Calculated properties

Task: estimate the LAK on r2SCAN geometries result for an In atom (neighbours O at 2.08, 2.13, 2.16 and 2.20 Å; H at 1.99 Å; nearest metal Ga at 3.04 Å; 1.99 Å from the defect) at an O vacancy holding one H (charge +1; as H on metal; the missing O was bonded to 4 In; nearest metals In at 2.1 Å, In at 2.1 Å, In at 2.4 Å, In at 2.5 Å and Ga at 3.4 Å) in amorphous In-Ga oxide (In:Ga = 2:1) (remark: such values missed their lab check, which had only other elements; a learned potential made the glass).
Answer: ¹¹⁵In quadrupole coupling C_Q (eQV_zz/h) -251 MHz and quadrupolar asymmetry 0.21

Task: estimate the r2SCAN+rVV10 result for P21/c HfO₂ with 3.12% of the cations replaced by Y and 3.12% by V (0 GPa, Hf₃₀YVO₆₄ quasirandom supercell, single configuration).
Answer: β angle 99.2 degrees and volume per cation 34.23 Å³

Task: estimate the r2SCAN on HSE06 geometries result for Fe on Ga's site next to P on N's site in wurtzite GaN (space group P63mc) (charge -1, spin 2, about Cs symmetry, nucleus: Fe with 3 N at 1.99 to 2.07 Å and 1 P at 2.25 Å, part of the defect and with the most spin) (remark: transition-metal guests' couplings missed their lab check; the orbital term is left out, and may be large).
Answer: isotropic hyperfine constant a of iron-57 -8.09 MHz and ⁵⁷Fe dipolar hyperfine parameter A_dip (A∥ = A_iso + 2A_dip) 4.94 MHz

Task: estimate the r2SCAN with semicore states result for an O atom (bonded to 2 In, 1 Ga and 1 Zn at 1.85 to 2.15 Å) in amorphous 1:4:1 indium-gallium-zinc oxide (pristine structure from quench run 3) (remark: such values missed their lab check; a learned potential made the glass).
Answer: ¹⁷O quadrupole coupling C_Q (eQV_zz/h) -1.70 MHz

Task: estimate the HSE06 on r2SCAN geometries result for an O atom (bonded to 4 In and 1 Zn; 3.38 Å from the defect) at interstitial H (charge +1; as a hydroxyl; nearest metals Zn at 2.4 Å, Zn at 2.5 Å, In at 2.6 Å, Zn at 2.6 Å and Zn at 3.0 Å) in amorphous In-Zn oxide (In:Zn = 2:1) (remark: such values missed their lab check; a learned potential made the glass; the sign means little, as η is near 1).
Answer: ¹⁷O quadrupole coupling C_Q (eQV_zz/h) -1.14 MHz

Task: estimate the r2SCAN+rVV10 result for a surface In atom (bonded to 5 O, and to Cl of the adsorbate; 1.3 Å below the adsorbate-free surface's top heavy atom) beside intact adsorbed MoO2Cl2 on pristine bixbyite-type In₂O₃(111) (0.56 nm⁻² coverage) (remark: at best metastable, as a reacted form is lower).
Answer: minimum In–O bond length 2.09 Å, length of the longest indium–oxygen bond 2.27 Å and surface–adsorbate In–Cl bond length 2.59 Å

Task: estimate the r2SCAN+rVV10 on rescaled rev-vdW-DF2 geometries result for the Ru(101̄1) slab with a single I-for-Ru substitution at 0.3 Å depth (I moves off-site on relaxation) (remark: the same calculation in rev-vdW-DF2 missed its lab check on pure metals).
Answer: E_sub (I from HI(g) − ½H₂(g), Ru to Ru(s)) -1.45 eV and E_seg (vs. equivalent site 4.4 Å deep, negative when this site is preferred) -5.24 eV

Task: estimate the harmonic transition-state theory on r2SCAN+rVV10//rev-vdW-DF2 result for the reaction Al(CH3)2Cl* → Al(CH3)2* + Cl* on Al/Ir-terminated IrAl(110) precovered with 7.8 CH3 per nm² (1.02 nm² cell) (remark: the same calculation in rev-vdW-DF2 missed its lab check on clean surfaces' barriers; the surface itself rearranges; the layer rearranges into a higher form than its reference, and a lower one may exist; may be too fast, as any rise to the separated fragments isn't counted).
Answer: log10 k_fwd (s⁻¹) at 200 °C -15.5, log10 k_fwd (s⁻¹) at 300 °C -11.0, log10 k_fwd (s⁻¹) at 400 °C -7.8 and log10 γ (reaction probability per gas-phase collision with the surface, no blocking by the layer, 300 °C) -22.1

Task: estimate the DFT-HSE06 result for Ca on Al's site next to Ti on Al's site in wurtzite AlN (space group P63mc) (charge -1, spin 1/2, about Cs symmetry, nucleus: Ca with 5 N at 2.18 to 2.93 Å, part of the defect, 3.11 Å from the atom with the most spin) (remark: the isotropic part lacks core polarization).
Answer: ⁴³Ca principal hyperfine constant A_1 (smallest in magnitude) 0.21 MHz, ⁴³Ca principal hyperfine constant A_2 (middle in magnitude) -0.23 MHz and largest-magnitude principal value of the ⁴³Ca hyperfine tensor 0.53 MHz

Q: What does RPBE on r2SCAN geometries give for Re at the Mo position in molybdenum mononitride (MoN) (space group Pnma, No. 62) (remark: not checked against measurements; the perfect host can distort, which makes this less sure)?
A: The Re impurity formation energy, referenced to bulk Re and bulk Mo is 1.33 eV.

Task: estimate the r2SCAN+rVV10 result for WCl5 adsorbed on bare θ-TaN(0001), ending in Ta (coverage 1.12 per nm², intact) (remark: partly dissociated, with a bond stretched by over 18%; the surface is metastable, as it has a lower form; at best metastable, as a reacted form is lower in r2SCAN+rVV10).
Answer: closest bonding distance of adsorbate W to surface Ta 2.61 Å, closest bonding distance of adsorbate Cl to surface Ta 2.52 Å and largest change in W-Cl bond length on adsorption 0.406 Å

Task: estimate the r2SCAN+rVV10 result for one Se atom on free-standing graphene with a six-atom hole (one ring) whose 6 rim atoms are replaced by O (remark: not checked against measurements; roughly relaxed, and needn't be a minimum or a saddle).
Answer: energy with respect to the isolated atom, constrained at the neck of the widest channel 0.14 eV